Formula, Case, Theory, Remark, Segregation energy from a substitutional site in bulk Ir (negative if bound) (most stable site) [eV]
Mo at the Σ5 (310)[001] symmetric tilt grain boundary in fcc Ir, one solute atom per 0.94 nm², DFT (PBEsol), the same calculation in r2SCAN missed its lab check, -0.27